Calculated properties

rMS-RPBEl gives Cu3W4YO12 in Im-3 an average DOS within approximately ±0.4 eV of the Fermi level of 0.452 states/eV per atom.